Relaxed structures from a DFT study of Be on Ga's site next to S on O's site in Ga2O3 (C2/m); on the Ga site with 4 O at a mean 1.84 Å and the O site with 3 Ga at a mean 1.91 Å

They can include metastable forms, forms that only their symmetry keeps from distorting, and reference structures, such as a clean host or a free molecule. Many lattices were held, and may come from another functional. Learned potentials proposed many of the starting structures, and made any amorphous part.

A supercell with the defect (1 Be, 67 Ga, 101 O and 1 S atoms, net moment 1 μB), relaxed in HSE06:
170
Lattice="-3.3507 -4.5598 -11.2842 -1.3888 -12.1593 5.641 -10.8679 6.0797 -5.6454" pbc="T T T"
Ga -13.523 1.517 -15.262
O -13.069 -4.551 -13.502
O -13.074 -1.508 -13.499
O -13.065 1.523 -13.491
Ga -10.155 -3.014 -12.975
Ga -10.17 0.05 -12.937
O -9.197 -4.548 -12.657
O -9.189 -1.488 -12.661
Ga -13.411 -6.076 -12.351
Ga -13.432 -3.022 -12.361
Ga -13.413 0.009 -12.334
O -11.517 -6.074 -11.668
O -11.514 -3.011 -11.689
O -5.399 -4.562 -11.638
O -11.516 0.016 -11.646
O -13.589 -4.537 -10.954
O -13.585 -7.617 -10.944
O -7.45 -6.08 -10.92
O -7.449 -3.033 -10.922
O -13.569 -1.512 -10.929
Ga -11.653 -4.44 -10.354
Ga -11.65 -7.713 -10.342
Ga -11.676 -10.682 -10.219
Ga -5.561 -6.079 -10.234
Ga -5.564 -3.04 -10.236
Ga -11.681 -1.472 -10.229
Ga -11.675 1.543 -10.243
O -9.768 -7.6 -9.914
O -3.649 -6.077 -9.908
O -9.772 -4.562 -9.917
O -9.765 -1.512 -9.929
O -9.767 1.523 -9.906
Ga -8.778 -9.127 -9.622
Ga -8.778 -6.08 -9.61
Ga -8.785 -3.034 -9.625
Ga -8.78 0.003 -9.623
O -12.017 -12.182 -9.07
O -11.985 -9.158 -9.086
O -5.903 -7.601 -9.084
O -5.905 -4.556 -9.076
O -11.989 -2.998 -9.096
O -5.893 -1.516 -9.08
O -12.023 0.024 -9.075
O -12.022 3.049 -9.078
S -12.191 -6.075 -8.796
O -8.333 -12.143 -7.847
O -8.366 -9.091 -7.84
O -8.297 -6.08 -7.847
O -8.369 -3.067 -7.845
O -8.336 -0.018 -7.849
Ga -5.448 -10.641 -7.313
Ga -11.549 -9 -7.303
Ga -5.46 -7.591 -7.306
Ga -5.447 -4.555 -7.303
Ga -11.549 -3.156 -7.312
Ga -5.423 -1.514 -7.306
Ga -11.557 -0.044 -7.303
Ga -11.563 3.019 -7.305
O -4.455 -12.161 -7.024
O -10.593 -10.574 -7.013
O -4.469 -9.113 -7.027
O -4.459 -6.077 -7.016
O -4.445 -3.04 -7.018
O -10.593 -1.583 -7.019
O -10.581 1.494 -7.013
O -10.579 4.544 -6.997
O -10.625 -7.454 -6.918
O -10.625 -4.703 -6.922
Be -11.443 -6.079 -6.762
Ga -8.669 -13.668 -6.695
Ga -8.685 -10.62 -6.688
Ga -8.71 -7.572 -6.68
Ga -8.708 -4.585 -6.683
Ga -2.531 -3.038 -6.683
Ga -8.683 -1.54 -6.693
Ga -8.667 1.504 -6.691
O -6.781 -13.677 -6.011
O -6.785 -10.631 -6.014
O -12.901 -9.1 -6.009
O -6.79 -7.596 -6.003
O -6.785 -4.556 -6.008
O -6.778 -1.527 -6.021
O -6.77 1.507 -6.014
O -12.822 -6.08 -5.92
O -8.834 -12.149 -5.282
O -8.837 -9.113 -5.271
O -8.82 -6.078 -5.252
O -2.701 -4.552 -5.278
O -8.835 -3.044 -5.28
O -2.695 -1.511 -5.284
O -8.834 -0.008 -5.287
O -8.829 3.032 -5.275
Ga -6.949 -12.154 -4.604
Ga -6.95 -9.111 -4.601
Ga -13.056 -7.579 -4.585
Ga -6.935 -6.081 -4.601
Ga -6.938 -3.046 -4.615
Ga -6.936 -0.009 -4.614
Ga -6.932 3.026 -4.599
O -5.04 -15.208 -4.271
O -5.032 -12.158 -4.291
O -5.036 -9.107 -4.279
O -5.025 -6.075 -4.271
O -5.025 -3.037 -4.273
O -11.157 -1.521 -4.268
O -5.026 -0.003 -4.272
O -11.161 1.521 -4.274
O -11.149 -7.598 -4.212
O -11.147 -4.565 -4.212
Ga -4.064 -13.688 -3.995
Ga -4.063 -10.628 -3.999
Ga -10.165 -9.122 -3.967
Ga -4.039 -7.594 -3.982
Ga -4.038 -4.555 -3.981
Ga -10.165 -3.038 -3.979
Ga -4.033 -1.519 -3.985
Ga -10.172 0.002 -3.992
Ga -10.177 3.043 -3.989
Ga -10.151 -6.083 -3.949
O -7.28 -1.523 -3.454
O -7.28 1.512 -3.452
O -7.275 -10.638 -3.44
O -7.281 -7.598 -3.431
O -7.278 -4.558 -3.445
O -3.595 -13.674 -2.218
O -3.595 -10.646 -2.221
O -9.707 -9.133 -2.194
O -3.582 -7.603 -2.21
O -9.698 -6.093 -2.18
O -3.593 -4.558 -2.204
O -9.709 -3.042 -2.204
O -3.598 -1.519 -2.204
O -3.598 1.525 -2.205
Ga -6.809 -10.648 -1.665
Ga -6.821 -7.608 -1.66
Ga -6.805 -4.566 -1.685
Ga -6.822 -1.513 -1.683
O -5.816 -12.162 -1.375
O -5.828 -9.124 -1.374
O -5.832 -6.087 -1.376
O -11.977 -4.569 -1.364
O -5.843 -3.036 -1.369
Ga -3.92 -6.084 -1.051
Ga -10.073 -4.572 -1.059
Ga -3.876 -12.16 -1.03
Ga -3.913 -9.122 -1.046
Ga -10.057 -7.616 -1.035
Ga -3.928 -3.038 -1.046
Ga -3.931 0.002 -1.049
O -2.031 -9.139 -0.369
O -8.158 -7.614 -0.355
O -2.035 -6.089 -0.365
O -8.157 -4.581 -0.391
O -2.04 -3.044 -0.365
O -4.081 -10.653 0.355
O -4.085 -7.609 0.358
O -10.215 -6.086 0.373
O -4.093 -4.564 0.363
Ga -2.195 -7.611 1.036
Ga -2.203 -4.563 1.043
Ga -2.187 -10.661 1.058
O -6.408 -9.128 1.368
O -6.407 -6.09 1.359
Ga -5.418 -10.648 1.654
Ga -5.42 -7.608 1.659
O -2.574 -12.161 2.244
O -2.546 -9.127 2.2
O -2.551 -6.085 2.197
Ga -2.092 -12.175 4
Ga -2.091 -9.126 3.973
